{"formula": "O-covered TiN(111) (1 ML O in the sites the next N layer would occupy), 1/3 of the O carrying H", "case": "Mo(C6H6)2 adsorbed, 0.93 nm² cell", "xc": "r²SCAN+rVV10", "dipole moment change per cell upon adsorption (positive end outward = positive) [e Å]": 0.35, "change in work function upon adsorption [eV]": -0.69, "zero-point energy (ZPE) contribution to the adsorption energy [eV]": 0.04, "ΔS_ads (harmonic, 250 °C, 1 bar) [J/(mol K)]": -165}